{"formula": "monoclinic ordered KYSe1.5S0.5", "sg": "Cm, #8", "xc": "HISS", "theoretical band gap [eV]": 3.38}